DFT results

formula; space group; theory; calculated density [g cm⁻³]; formation energy ΔEcp relative to the most competing phases [meV per atom]; energy of cohesion [eV/atom]; experimental value
InBr; No. 221; r²SCAN+rVV10; 5.35; 47; 2.76; InBr (orthorhombic, Cmcm): density 4.96 g/cm³ (298 K)